When an N atom (in C2H6N; bonded to 2 C, and to Ti of the surface) of reacted Ta(NMe2)5 (split into C8H24N4Ta (on Si and Ti) and C2H6N (on Ti)) on bare (001) surface of C54-TiSi2 (coverage 0.64 × 10¹⁴ cm⁻²) is calculated with r2SCAN+rVV10 (remark: the thin slab distorts; the surface is metastable, as it has a lower form; other products may be lower), the nitrogen–carbon bond length is 1.45 angstrom, the N–Ti bond length to the surface is 1.99 angstrom and the vertical distance above the highest heavy atom of the adsorbate-free surface is 2.1 angstrom.